First-principles data

At the r2SCAN ΔSCF on r2SCAN+rVV10 geometries level, an N atom (in C6H18N3Zr; bonded to 2 C and Zr, and to Ti of the surface; one of 2 alike) of the adsorbed product of the step Zr(NMe2)4 → Zr(NMe2)3* + NMe2* on clean TiN(100) (coverage 0.86 × 10¹⁴ cm⁻²) (remark: its lab check passed, but had no case like this; the program warned about the relaxation's electronic state; the product may have lower forms) shows an initial-state part of the N 1s shift (relative to the substrate's own line) of 0.81 eV.
According to PBEsol ΔSCF on HSE06 geometries, an N atom (bonded to 1 Si at 1.77 Å and 3 Ga at 1.93 to 2.00 Å; bonded to the added Si; 1.6 Å into the GaN from the interface at the Ga face (0001) of GaN) at a Ga dangling bond (backed by three N) with Si in place of the Ga (charge +1; spin moment 1 μB; 0.9 Å into the GaN from the interface at the Ga face (0001) of GaN) in a stack of SiO2/GaN (polar faces) (remark: atoms' shifts narrowly missed their lab check; one small model of the interface) has an initial-state part of the N 1s shift (relative to the mean line inside the GaN without the defect) of 0.39 eV and a final-state (screening) part of the N 1s shift (relative to the mean line inside the GaN without the defect) of 0.17 eV.
At the r2SCAN ΔSCF on r2SCAN+rVV10 geometries level, an N atom (bonded to H, N and C) of intact adsorbed benzotriazole on bare Ge(100), with buckled dimers (p(2×2)) (coverage 0.78 per nm²) (remark: not checked against measurements) shows an initial-state part of the N 1s shift (relative to N bonded to H, C and N in gaseous benzotriazole) of 1.69 eV.